Crystal; Space group; Functional; V/N [Å³ per atom]
triclinic CrO12TeW2; P1; DFT (r2SCAN); 12.1